First-principles data

Ga4TeSeS2 [P3m1]
functional: PBEsol+D3(BJ)
B0: 40 GPa

PtSrAs [P6_3/mmc], calcium at the strontium position (CaSr), dopant: Ca, 12.5%
functional: DFT (r2SCAN)
remark: doubtful
density of states within about 0.4 eV of the Fermi energy: 0.495 states/eV per atom

rutile (titanium dioxide), (110) surface, film 16.2 angstroms in thickness
functional: PBE0+D3(BJ)-ATM
electron affinity χ: 4.83 eV
measured: TiO2 (rutile, P42/mnm): electron affinity 4 eV (single crystal, vacuum-reduced n-type, derived using Au work function 4.9 eV, Au Schottky barrier height)

beta-platinum(II) iodide(001) surface [P2_1/c], film 13.4 angstroms in thickness
functional: DFT-PBEsol
mean nearest-neighbour distance: 2.597 angstrom
slab thickness d between the centres of the outermost atoms: 13.41 angstrom
minimum nearest-neighbour distance: 2.579 angstrom